Simulation summary

formula; symmetry; functional; ρ_calc [g/cc]; energy relative to competing phases [meV atom⁻¹]; cohesive energy E_c [eV atom⁻¹]; electronic DOS g(E_F) [per eV per atom]
Pd3Bi2S2; I213; r2SCAN meta-GGA; 9.02; -2; 3.64; 0.22